{"formula": "B2 nickel monoaluminide", "xc": "PBE", "density of states within about 0.2 eV of the Fermi level [states/eV per atom]": 0.427, "mean Fermi velocity [10⁵ m/s]": 6.888}
{"formula": "AgAl3", "sg": "Pm-3m, cubic", "xc": "PBE", "density of states within about 0.2 eV of the Fermi level [states/eV per atom]": 0.341, "mean Fermi velocity [10⁵ m/s]": 12.95}
{"formula": "Pt2Ga3", "sg": "P-3m1, trigonal", "xc": "r2SCAN", "density of states within about 0.2 eV of the Fermi level [states/eV per atom]": 0.227, "Drude plasma energy (mean over directions) [eV]": 5.452, "Drude plasma energy (in the basal plane) [eV]": 6.030, "Drude plasma energy (along c) [eV]": 4.055, "resistivity times mean free path, ρλ (mean over directions) [10⁻¹⁶ Ω m²]": 15.24, "resistivity times mean free path, ρλ (in the basal plane) [10⁻¹⁶ Ω m²]": 12.65}
{"formula": "D022-TiGa3", "sg": "I4/mmm", "xc": "PBE", "density of states within about 0.2 eV of the Fermi level [states/eV per atom]": 0.377, "mean Fermi velocity [10⁵ m/s]": 5.371}
{"formula": "Ti3W3Al2", "sg": "R32", "xc": "PBE", "density of states within about 0.2 eV of the Fermi level [states/eV per atom]": 1.112}
{"formula": "tr3-calcium disilicide", "case": "+2.4% [1-100] uniaxial strain", "xc": "LDA", "density of states within about 0.2 eV of the Fermi level [states/eV per atom]": 0.250, "mean Fermi velocity [10⁵ m/s]": 4.178}
{"formula": "Ti2RhCu", "sg": "P4mm, tetragonal", "xc": "PBEsol", "remark": "doubtful: the average over energy may be far from the value at the Fermi level itself, and can even change the other way", "density of states within about 0.2 eV of the Fermi level [states/eV per atom]": 0.843}
{"formula": "Hf2ZrNbN4", "sg": "I-4m2, tetragonal", "xc": "WC", "density of states within about 0.2 eV of the Fermi level [states/eV per atom]": 0.372}